formula; space group; system; theory; remark; result
molybdenum; Im-3m; free-standing (110) slab, 2.9 nm thick,, slab of 13 atomic layers, ordered H adlayer (7.1 atoms/nm²) on the top surface; r2SCAN; this method missed its lab check on elements' work functions; work function Φ averaged over both faces 4.56 eV
wurtzite GaN; P63mc; interstitial N, charge +1, spin 1, about Cs symmetry, nucleus: Ga with 4 N at 1.90 to 1.96 Å, 1.96 Å from the atom with the most spin; HSE06; -; "CQ(⁶⁹Ga) 44.2 MHz; asymmetry parameter of the electric-field-gradient (EFG) tensor 0.26; Voronoi spin population of the atom 0.033 electrons; s-orbital spin population in the atom's PAW sphere 0.006 electrons; l = 1 component of the spin population in the atom's PAW sphere 0.026 electrons; d-orbital spin population in the atom's PAW sphere 0.012 electrons"
bixbyite indium sesquioxide; -; V_In-V_O, charge 0, spin 1/2, on the In site with 6 O at a mean 2.19 Å, about C1 symmetry, nucleus: In with 6 O at 2.13 to 2.24 Å, 4.74 Å from the atom with the most spin; DD-PBE0 on HSE06 geometries; this charge is never the stable one; "e²Qq/h of ¹¹⁵In -88.4 MHz; Voronoi spin population of the atom 0.001 electrons"
otherwise H-covered Si(110); -; band of the Si-H stretch of SiH bonded to three Si (2 modes per cell) at the reacting site before the step SiH3Cl(g) → SiH3* + Cl* (at two bonded surface atoms (bare Si and bare Si)), 1.3 nm² cell; r²SCAN+rVV10; -; "harmonic vibrational frequency (intensity-weighted average) 2145 cm⁻¹; 0→1 transition wavenumber (Morse oscillator estimate) 2064 cm⁻¹; harmonic wavenumber with deuterium substituted for hydrogen 1542 cm⁻¹"
the reaction CH2CHCH* → CHCHCH* + H* on N/Ti-terminated TiN(100); -; -; rev-vdW-DF2; this method missed its lab check; energy barrier for the surface reaction from the adsorbed initial state 1.29 eV
β-Si3N4(0001) with 6.0 NH2 and 6.0 NH per nm²; -; "band of the wag of NH2 bonded to Hf and Si (the higher in wavenumber of 2 such; one mode per cell) at the reacting site after the step N-H* + Hf(OMe)4 → N-Hf(OMe)3* + MeOH, 1.5 nm² cell"; r²SCAN+rVV10; "not checked against measurements; the product may have lower forms"; out-of-plane IR intensity per cell 46 km/mol
reaction of adsorbed cyclo[C(CHCH3)CHCHCHCH] with adsorbed O to adsorbed cyclo[C(CHCH2)CHCHCHCH] and OH on Rh(111); -; -; r²SCAN+rVV10//rev-vdW-DF2; "not checked against measurements; the slab's lower magnetic state isn't used"; surface reaction energy ΔE, each adsorbate in its own cell 0.05 eV
polar o-phase of ZrO2 (space group Pca2_1) doped with Nb at 12.5% of cation sites and charge-balanced by vacancies on 3.12% of cation sites; -; unstressed, one Zr27Nb4O64 SQS, uniform polarization inversion, polar → tetragonal → reversed polar; r2SCAN; "the same calculation in r2SCAN+rVV10 missed its lab check; the tetragonal structure is distorted; real films switch at far lower fields"; "Ec (intrinsic, max. path slope, forward) 8.7 MV/cm; intrinsic coercive field from the maximum slope of the switching path, backward 6.2 MV/cm"